Simulation summary

With r2SCAN+rVV10, we obtain for amorphous Zn35Si30W20Sn15 oxide (remark: a learned potential made the glass) a mean Born charge (O) of -1.78 e, a mean Born charge (Si) of 3.34 e, a mean Born charge (Sn) of 3.99 e, a mean Born charge (W) of 4.62 e and a mean Born charge (Zn) of 2.21 e.
With r2SCAN+rVV10, we obtain for niobium tantalum titanium tellurium oxide glass (Te/(Nb+Ta+Ti+Te) = 0.25, Ta/(Nb+Ta+Ti+Te) = 0.24, Ti/(Nb+Ta+Ti+Te) = 0.16) (remark: a learned potential made the glass) a mean Born charge (Nb) of 6.26 e, a mean Born charge (O) of -2.46 e, a mean Born charge (Ta) of 6.49 e, a mean Born charge (Te) of 4.29 e and a mean Born charge (Ti) of 5.03 e.
Calculations on amorphous LaAlO3 with r2SCAN+rVV10 (remark: a learned potential made the glass) yield a mean Born charge (Al) of 2.67 e, a mean Born charge (La) of 3.98 e and a mean Born charge (O) of -2.22 e.
Calculations on amorphous Hf60Al20Zr14Si6 oxynitride with 49% N with r2SCAN+rVV10 (remark: a learned potential made the glass) yield a mean Born charge (Al) of 2.96 e, a mean Born charge (Hf) of 4.76 e, a mean Born charge (N) of -3.12 e, a mean Born charge (O) of -2.59 e, a mean Born charge (Si) of 3.30 e and a mean Born charge (Zr) of 4.93 e.
With r2SCAN+rVV10, we obtain for SiAlON glass (22.6 at.% Si, 16.3 at.% Al, 44 at.% O and 17.1 at.% N) (remark: a learned potential made the glass) a mean Born charge (Al) of 2.78 e, a mean Born charge (N) of -2.16 e, a mean Born charge (O) of -1.84 e and a mean Born charge (Si) of 3.21 e.
With r2SCAN+rVV10, we obtain for Se-Te-As glass (28 at.% Te and 11 at.% As, balance Se) (remark: a learned potential made the glass) a mean Born charge (As) of 1.79 e, a mean Born charge (Se) of -0.85 e and a mean Born charge (Te) of 1.13 e.
With r2SCAN+rVV10, we obtain for amorphous Zr2Al2O7 (remark: a learned potential made the glass) a mean Born charge (Al) of 2.97 e, a mean Born charge (O) of -2.24 e and a mean Born charge (Zr) of 4.86 e.
With r2SCAN+rVV10, we obtain for hafnium barium titanium oxide glass (Ba/(Hf+Ba+Ti) = 0.4, Ti/(Hf+Ba+Ti) = 0.12) (remark: a learned potential made the glass) a mean Born charge (Ba) of 2.78 e, a mean Born charge (Hf) of 4.56 e, a mean Born charge (O) of -2.37 e and a mean Born charge (Ti) of 4.06 e.